DFT results

RbVO₂ (R3̄m, No. 166) / r2SCAN / ΔE_f: -2.15 eV atom⁻¹